DFT-PBEsol gives Ba3Sr2Sc4NbO13 (space group P4/mmm) a net magnetization of 0.00 Bohr magnetons per atom.
r2SCAN+U gives CrLiGeO₄ (space group P4₁22) a shear modulus G of 98 GPa and a Young's modulus E of 247 GPa.
r2SCAN+rVV10 predicts that AlSr₂HF₆ (space group Pnma) has a density of 3.67 g/cc, a decomposition energy ΔEd (compound minus competing phases) of 57 meV per atom and a crystal binding energy relative to isolated atoms of 5.11 eV atom⁻¹.
DFT-r2SCAN gives La₄As₂Se₃ (space group Immm) an average volume per atom of 32.6 Å^3/atom.